DFT results

Compound; Space group; System; Theory; Remark; Result
clean C54-TiSi2(001) surface; -; reaction Mo(cht)(CO)3 → Mo(cht)(CO)2* + CO* (Mo(cht)(CO)3 = tricarbonyl(cycloheptatriene)molybdenum), 1.57 nm² cell, gas at 10 Pa; transition-state theory on optB88-vdW//r²SCAN+rVV10; "r2SCAN+rVV10 missed its lab check on sticking probabilities; a lower, reacted state exists; a structure isn't fully relaxed; its electronic state is in doubt; other bonds change too; the slab has a lower form"; log10 of the rate constant of the reverse reaction in s⁻¹ at 250 °C 9.6
the gas-phase dissociative electron attachment e⁻ + Si(NH2)4 → Si(NH2)3⁻ + NH2; -; -; ωB97M-V//ωB97X-D3(BJ); not checked against measurements; thermochemical onset at 0 K 4.11 eV
Pd5TlP; P4/mmm; r2SCAN structure; r²SCAN+SOC + Boltzmann transport with a constant mean free path; not checked against measurements; "transverse orbital magnetoresistance Δρ/ρ at Bλ = 100 T nm (averaged over three axes) 0.96 %; transverse orbital magnetoresistance Δρ/ρ at Bλ = 1000 T nm (averaged over three axes) 39 %; three-axis-averaged longitudinal orbital magnetoresistance at Bλ = 100 T·nm 0.26 %; three-axis-averaged longitudinal orbital magnetoresistance at Bλ = 1000 T·nm 10 %"
C2H2 on unpassivated NiAl(110); -; coverage 1.08 per nm², intact; r²SCAN+rVV10; -; ΔΦ -0.38 eV
α-cristobalite SiO2(101) surface with 4.9 single silanol groups/nm²; -; reaction O-H* + SiH2(NEt2)2 → O-SiH(NEt2)2* + H2 (first ligand exchange), 1.63 nm² cell; RPBE//r²SCAN+rVV10; not checked against measurements; "reactant adsorption energy (negative if bound) 0.21 eV; final-state energy with the by-product desorbed, referenced to the isolated reactants -0.59 eV; overall reaction energy at the most favourable site found (isolated reactants → isolated products) -0.41 eV; energy of the adsorbed products relative to the separated reactants, prior to desorption -0.35 eV; energy cost of releasing the product molecule from the surface into the gas phase -0.24 eV"
third transition state in the aqueous cleavage of the B-O bond of B(OH)2-OPO(OH)2 (a cluster model of borophosphosilicate glass) by OH⁻; -; "3 further explicit waters, etchant at 1 mol/L, associative path; at this point: B-O breaks"; B3LYP-D4/C-PCM; -; "length of the B–O bond to the leaving group 1.973 angstrom; magnitude of the unstable-mode frequency 236 cm-1"
O-loss channel forming TiF⁻ in DEA to gaseous TiOF; -; -; CCSD(T)//ωB97X-D3(BJ); "not checked against measurements; some of this molecule's thresholds have a large triples correction"; thermochemical onset at 0 K 5.94 eV
gas-phase reaction HF + Si(NH2)4 → NH3 + SiF(NH2)3; -; "second reactant: a molecular model of an amino group; surface modeled: silicon nitride"; transition-state theory with Eckart tunneling on ωB97M-V//ωB97X-D3(BJ); "not checked against measurements; part of the path wasn't followed, so the barrier may be higher; overstated, as the saddle lies below the reactants"; "base-10 logarithm of the limiting high-pressure rate constant k_∞ in cm³ molecule⁻¹ s⁻¹ at 100 °C -13.7; base-10 logarithm of the limiting high-pressure rate constant k_∞ in cm³ molecule⁻¹ s⁻¹ at 200 °C -13.6; base-10 logarithm of the limiting high-pressure rate constant k_∞ in cm³ molecule⁻¹ s⁻¹ at 300 °C -13.5; base-10 logarithm of the limiting high-pressure rate constant k_∞ in cm³ molecule⁻¹ s⁻¹ at 400 °C -13.5"
otherwise Cl-covered Si(001)-2×1; -; "reaction C2H4(g) → C2H4* (addition to dangling bonds; one C atom bonds to each site) at the two atoms of one dimer (bare Si and bare Si), 2.36 nm² cell"; r²SCAN+rVV10; -; "C-Si distance at the transition state (a bond that the reaction forms, shorter of two) 2.10 Å; C-Si distance at the transition state (a bond that the reaction forms, longer of two) 2.92 Å"
the reaction Si2H6* → SiH3SiH2* + H* on Si-terminated CoSi2(111) precovered with 16.1 Si per nm²; -; 1.12 nm² cell; r²SCAN+rVV10//rev-vdW-DF2; the same calculation in rev-vdW-DF2 missed its lab check on clean surfaces' barriers; "forward activation barrier from the adsorbed reactant 0.49 eV; E_TS − E(separately adsorbed products) 1.66 eV; transition-state energy relative to the gas-phase reactant 0.15 eV"
Ir adatom on free-standing 1H-MoS2 monolayer with a MoS_6 vacancy, one Mo removed with all six nearest S; -; where it lands, in a periodic sheet of 74 atoms; HSE06+rVV10 on r²SCAN+rVV10 geometries; -; "absolute HOMO level on the vacuum scale, atom side -6.10 eV; LUMO energy relative to the vacuum level on the atom's side -5.59 eV"
Ti in place of one Mo atom 2.1 Å below the Mo(110) surface; -; -; r²SCAN+rVV10 on rescaled rev-vdW-DF2 geometries; the same calculation in rev-vdW-DF2 missed its lab check on pure metals; "substitutional formation energy E_form (Ti supplied by solid titanium, Mo removed to solid molybdenum) -0.93 eV; solute segregation energy (zero at the corresponding site 4.4 Å deep, negative where this site is more stable) 0.00 eV"
gas-phase electron-impact ion-pair formation C4F10 + e⁻ → C2F5⁺ + C2F5⁻ + e⁻; -; parent molecule: decafluorobutane; B2GP-PLYP-D3(BJ)//ωB97X-D3(BJ); not checked against measurements; thermochemical onset at 0 K 11.08 eV
unsupported (001) nanosheet comprising 8 cationic layers of m-ZrO2 (P21/c); -; with 2 H2O taken up on each face per 27 Å² cell; HSE06 on r²SCAN+rVV10 geometries; "not checked against measurements; sensitive to the arrangement of H; the k-mesh can miss a band edge"; electron affinity from the bulk CBM, averaged over both surfaces 1.88 eV
amorphous phase of In-Ga-Zn-O with 3:1:1 cation stoichiometry; -; 98 O atoms, defect-free, quenched sample 4; HSE06 on r²SCAN geometries; "such values missed their lab check; a learned potential made the glass"; "mean absolute C_Q(¹⁷O) (all sites) 3.49 MHz; mean absolute ¹⁷O C_Q of the 42 OM3 sites (M = metal) 4.62 MHz; mean absolute ¹⁷O C_Q of the 56 OM4 sites (M = metal) 2.63 MHz"
gas-phase dissociative electron attachment e⁻ + Hf(MeCp)Me(OMe) → Hf(MeCp)(OMe) + CH3⁻; -; -; r²SCAN-D4//ωB97X-D3(BJ); not checked against measurements; thermochemical onset at 0 K 3.21 eV
HCHO/c-TaN(100), clean surface, distorted; -; coverage 0.65 per nm², intact; rev-vdW-DF2; "the thin slab distorts; the surface is metastable, as it has a lower form"; length of the shortest adsorbate-to-surface O-Ta bond 1.92 angstrom
reaction MoCl5* + SiH3* → MoCl4* + SiH3Cl* on the Si-terminated tetragonal MoSi2(112) surface; -; -; rev-vdW-DF2; "this method missed its lab check; only an estimate, as no saddle converged; further bonds break past the saddle"; ΔE‡ from the separately adsorbed reactants 1.72 eV
rutile-type TiO2 with 2 substitutional Al on the Ti sublattice and 1 vacancy on the O sublattice per 12-formula-unit cell; -; lowest arrangement found, stress-free, space group Pm, the ideal rutile cell's axes a ≤ b, single domain at 0 K and fixed strain; r²SCAN+rVV10 with PBEsol's Born charges and ε∞; "this method missed its lab check; the cell is polar, so this may be a frozen ferroelectric's response; undoped rutile TiO2 comes out much too soft"; "average static dielectric constant 129; static dielectric constant along a 75.4; zero-frequency dielectric constant for E ∥ b 75.4; c-axis static dielectric constant 237"
[MoO2(C2H3O2)(OH)(H2O)2] dissolved in water; -; "distorted octahedral, singlet, ligand bound by 1 carboxyl O; ligand, in any protonation state: acetate"; ωB97M-V/SMD//B3LYP-D4 with no outer waters; -; "q_IAO(Mo) 1.88 e; intrinsic atomic orbital charge on the acetate ligand -0.52 e; avg. O(oxo) IAO charge -0.59 e; hydroxide ligand IAO charge -0.38 e; mean IAO partial charge on the H₂O ligands 0.09 e; IAO charge on the most positive H 0.434 e"
the aqueous cleavage of the In-As bond of In(OH)2(H2O)-AsH2 (a cluster model of InAs) by water (helped by NH3); -; 3 further explicit waters, etchant at 1 mol/L, a path on which the metal first binds the new group; LC-ωPBE-D3(BJ)/SMD//B3LYP-D4; "this method missed its lab check; the change with temperature is unreliable; the metal has fewer neighbors than in many solids, so may react far more easily than its film; the metal may hold too few waters; ωB97M-V's barriers on metals are below measured ones"; log10 of the per-bond transition state theory rate in s⁻¹ at 80 °C in 1 M etchant -1.0
SiCl4/amorphous Al2O3 adsorption system with a bare substrate; -; coverage 0.90 per nm², reacted: split into SiCl2 (on O) and 2 × Cl (on Al), 2 Si-Cl bonds opened; HSE06-D3//r²SCAN+rVV10; "not checked against measurements; one small patch, and a learned potential made the glass; other products may be lower"; energy of reactive adsorption from the gas phase, negative for exothermic adsorption -3.19 eV
unsupported (111) nanosheet comprising 5 cationic layers of m-HfO2 (P21/c); -; with 1 NH3 taken up on each face per 49 Å² cell; r²SCAN+rVV10; "not checked against measurements; sensitive to the arrangement of H; the k-mesh can miss a band edge"; electron affinity from the bulk CBM, averaged over both surfaces 1.58 eV
cleavage of the Ti-O bond in Ti(OH)3-OSi(OH)3 (a model cluster for Ti silicate) by aqueous HCl; -; 3 further explicit waters, etchant at 1 mol/L, its parts already together, a path on which the metal first binds the new group; B3LYP-D4/C-PCM; "this method missed its lab check; the metal has fewer neighbors than in many solids, so may react far more easily than its film; the metal may hold too few waters; ωB97M-V's barriers on metals are below measured ones; forms with a further bridge, which can be much lower, were left out"; Gibbs energy change at 25 °C on going from the structure at the foot of the ωB97M-V barrier to the one at its top 39.6 kJ mol⁻¹
the aqueous cleavage of the Si-O bond of SiF3-OSiF3 (a cluster model of SiO2) by F⁻; -; 3 further explicit waters, etchant at 1 mol/L, associative path; ωB97M-V/SMD//B3LYP-D4; this method missed its lab check; "ΔG‡ component at 25 °C from the electronic energy in vacuum 64.4 kJ mol⁻¹; ΔΔG‡_solv (continuum model, 25 °C) -17.1 kJ mol⁻¹; zero-point energy contribution to the Gibbs free energy of activation at 25 °C -9.2 kJ mol⁻¹; thermal enthalpy contribution to ΔG‡ at 25 °C -3.2 kJ mol⁻¹; −TΔS contribution to ΔG‡ at 25 °C 6.2 kJ mol⁻¹"
gas-phase dissociative ionization e⁻ + SiHMe(OEt) → SiH(OEt)⁺ + CH3 + 2 e⁻; -; -; B2GP-PLYP-D3(BJ)//ωB97X-D3(BJ); not checked against measurements; thermochemical onset at 0 K 10.39 eV
Al2Sc; Fd-3m; vacancy on the aluminum sublattice (V_Al); RPBE + defect scattering theory; not checked against measurements; residual resistivity per atomic percent in the dilute limit 24.6 μΩ cm per at.%
amorphous phase of In-Ga-Zn-O with 10:1:1 cation stoichiometry; -; "Ga atom (with a share of the trapped electrons; neighbours O at 1.84, 1.85 and 1.94 Å; nearest metal In at 2.81 Å; 2.66 Å from the defect) at interstitial H (charge -1; as a hydroxyl; nearest metals In at 2.6 Å, Ga at 2.7 Å, In at 2.7 Å, In at 2.7 Å and In at 2.8 Å)"; LAK ΔSCF on r²SCAN geometries; "not checked against measurements; a learned potential made the glass; it may ionize in a larger cell; metals trap two of the electrons, and in HSE06 such forms are almost never as stable as charge +1; without the cell's charged background, about 0.2 eV higher per unit of positive charge"; Ga 2p chemical shift in binding energy, referenced to the average of all Ga sites in the defect-free film -0.73 eV
amorphous-phase In2O3; -; "In atom (bonded to 6 O; 3.98 Å from the defect) at an O vacancy (charge +2; the missing O was bonded to 3 In; nearest metals In at 2.5 Å, In at 2.9 Å, In at 3.2 Å, In at 3.6 Å and In at 3.8 Å)"; DFT (r2SCAN); "not checked against measurements; a learned potential made the glass; includes a lasting rearrangement of the glass; without the cell's charged background, about 0.2 eV higher per unit of positive charge; with the core hole its sign may differ"; "In 1s binding energy shift without final-state effects, relative to the In average in the defect-free film 0.00 eV; initial-state contribution to the In 1s binding energy shift, referenced to the same atom with no defect present -0.09 eV"
4H-SiC; -; oxygen at an interstitial site (O_i), net spin 1 μB at charge -1 and 0 μB at charge -2, in a metastable form at charge -1; HSE06 + one-dimensional multiphonon theory; "one charge is never the lowest (negative U); the carrier changes its orbital on the way; from an extrapolated curve; near or past the s-wave limit, so it only shows fast capture; such values missed their lab check badly, and real capture can be far faster"; "σ_p(T = 300 K) for direct multiphonon capture of a hole at a defect of charge -2 3.2e-13 cm²; σ_p(T = 150 K) for direct multiphonon capture of a hole at a defect of charge -2 5.7e-13 cm²; σ_p(T = 450 K) for direct multiphonon capture of a hole at a defect of charge -2 2.4e-13 cm²; direct multiphonon hole capture coefficient at 300 K for the defect in charge state -2 2.9e-06 cm³/s; local Arrhenius activation energy of the cross-section for capturing a hole at charge -2, near 300 K -0.02 eV"
Y/P co-substituted rutile TiO2 (1 Y and 1 P per 8 f.u., each replacing one Ti); -; lowest arrangement found, stress-free, space group P1, the ideal rutile cell's axes a ≤ b, single domain at 0 K and fixed strain; DFT (LDA); "the same calculation in r2SCAN+rVV10 missed its lab check; the cell is polar, so this may be a frozen ferroelectric's response; undoped rutile TiO2 comes out much too soft"; "average static dielectric constant 43.7; static dielectric constant along a 42.6; zero-frequency dielectric constant for E ∥ b 49.0; c-axis static dielectric constant 39.6"
AlN (wurtzite), Ca content 16.7% and V content 8.33% of cation sites; -; stress-free, one quasi-random Al36Ca8V4N48 cell; DFT (LDA); the same calculation in r2SCAN+rVV10 missed its lab check; "ordinary component of the high-frequency dielectric tensor, E ⊥ c 5.66; ε_∞ parallel to c 5.83"